{"compound": "Ru2TaP2", "space_group": "P-3m1", "method": "PBEsol", "E_f [eV/atom]": -0.60}
{"compound": "K6OSe2", "space_group": "P-3m1", "system": "+1.5% [1-100]/[0001] shear strain", "method": "r²SCAN", "median energy of optical transitions [eV]": 6.095, "elastic strain energy [meV/atom]": 0.276, "τ_shear [GPa]": 0.204}
{"compound": "Al2Cu3Ti5", "space_group": "P3m1", "method": "PET-OMat-S (machine-learned potential)", "remark": "without LO-TO splitting", "highest Γ-point phonon frequency [cm⁻¹]": 311}
{"compound": "SnBa4Br10", "space_group": "I4/m", "method": "PBEsol", "electron band mass [m_e]": 1.22}
{"compound": "P2S3", "space_group": "Pnma", "measured": "P2S3 (phase not stated): formation enthalpy = -80 kJ/mol, or -0.166 eV/atom", "method": "PET-OMAD-S+D3(BJ) (machine-learned potential)", "E_f [eV/atom]": -0.21}
{"compound": "GeSnC", "space_group": "Imma", "method": "HISS", "computed bandgap [eV]": 0.00}
{"compound": "RuAsSe", "space_group": "P21", "method": "PET-OMAD-S (machine-learned potential)", "mean atomic volume [Å3/atom]": 17.4}
{"compound": "CdLa2S4", "space_group": "Fd-3m", "method": "SevenNet-0 (machine-learned potential)", "E_f [eV/atom]": -1.66}
{"compound": "ordered Si0.5Sn0.5", "space_group": "P63mc", "system": "biaxial ε∥ = +3%, (0001) plane", "method": "GFN1-xTB (tight binding)", "elastic strain energy [meV/atom]": 17.50, "average in-plane stress (tensile positive) [GPa]": 3.283}
{"compound": "YSiO", "space_group": "R-3m", "method": "r²SCAN", "remark": "doubtful", "electron band mass [m_e]": 0.78}
{"compound": "Al2Pd5Lu", "space_group": "I4/mmm", "method": "PBEsol+SOC", "density of states within about 0.2 eV of the Fermi energy [states/eV per atom]": 0.253}
{"compound": "Mg2PbSeTe2", "space_group": "Cm", "method": "WC", "electron band mass [m_e]": 0.59}
{"compound": "In3Pt2", "space_group": "P-3m1", "system": "under uniaxial strain of -4.5% in the [0001] direction", "method": "HSE06", "density of states within about 0.2 eV of the Fermi energy [states/eV per atom]": 0.184}
{"compound": "CrNiSi", "space_group": "Pnma", "system": "spins up-down-up-down", "method": "HSE06", "largest on-site spin moment [μB]": 3.164}
{"compound": "Nb2CaO5", "space_group": "Pmmn", "method": "PBEsol", "E_f [eV/atom]": -2.71}
{"compound": "GaInAg2Pt4", "space_group": "P4/mmm", "system": "+2% biaxial (001) strain at constant perpendicular cell length", "method": "r²SCAN", "remark": "doubtful", "elastic strain energy [meV/atom]": 13.22}
{"compound": "NiCoMn5", "space_group": "R3m", "system": "biaxial ε∥ = -1%, (0001) plane", "method": "PBEsol", "density of states within about 0.2 eV of the Fermi energy [states/eV per atom]": 1.413, "elastic strain energy [meV/atom]": 4.104, "average in-plane stress (tensile positive) [GPa]": -6.734}
{"compound": "InAu6O8", "space_group": "Fm-3m", "method": "r²SCAN", "mass per unit volume [g/cm3]": 9.547, "unit cell dimension a [angstrom]": 9.970}
{"compound": "AlInPAs", "space_group": "P3m1", "method": "SevenNet-l3i5 (machine-learned potential)", "bulk modulus [GPa]": 62}
{"compound": "ordered Si2Se2.5S0.5", "space_group": "C2/m", "method": "PBEsol", "average Si-site bond length (6 nearest neighbors) [angstrom]": 2.527}
{"compound": "InKF3", "space_group": "R3", "method": "LDA", "mean atomic volume [Å3/atom]": 17.5}
{"compound": "Co10WCr", "space_group": "Cm", "method": "mBEEF", "remark": "doubtful", "density of states within about 0.4 eV of the Fermi energy [states/eV per atom]": 0.913, "electron spin polarization in an energy window around EF [%]": -42.08, "largest on-site spin moment [μB]": 2.218}
{"compound": "HgPb3Te4", "space_group": "P4/mmm", "system": "pressurized to 4 GPa", "method": "rMS-RPBEl", "remark": "doubtful: the average over energy may be far from the value at the Fermi level itself, and can even change the other way", "density of states within about 0.2 eV of the Fermi energy [states/eV per atom]": 0.325}
{"compound": "PbPtCoU2", "space_group": "Pmc21", "method": "r²SCAN", "remark": "doubtful", "magnetic moment [μ_B/atom]": 0.79}